DFT results

barium lead ruthenium oxide (BaPbRu₂O₆) (space group I4̄2m); HSE06; magnetic moment 0.40 μB per atom